{"compound": "CrCuPt2", "space_group": "#123", "method": "SevenNet-l3i5 (machine-learned potential)", "enthalpy of formation [eV atom⁻¹]": -0.27}
{"compound": "Ge3Pt2Se5", "space_group": "#166", "method": "optB88-vdW", "remark": "doubtful: it includes the strain energy of another functional's geometry", "enthalpy of formation [eV atom⁻¹]": -0.09}
{"compound": "NiSe3Sr", "space_group": "#186", "method": "OFR2", "enthalpy of formation [eV atom⁻¹]": -0.87}
{"compound": "HfSi2Zr2", "space_group": "#156", "method": "DFT (r2SCAN)", "enthalpy of formation [eV atom⁻¹]": -0.27}
{"compound": "HfTe", "space_group": "#187", "method": "RPA@r2SCAN", "enthalpy of formation [eV atom⁻¹]": -0.76}
{"compound": "As3Ga2In3Sb2", "space_group": "#119", "method": "DFT (PBEsol)", "enthalpy of formation [eV atom⁻¹]": -0.14}
{"compound": "Ti2U", "space_group": "#227", "method": "DFT (PBEsol)", "enthalpy of formation [eV atom⁻¹]": 0.35}
{"compound": "Fe4O5", "space_group": "#63", "method": "DFT (r2SCAN)", "remark": "not the ground state; doubtful", "enthalpy of formation [eV atom⁻¹]": -1.46}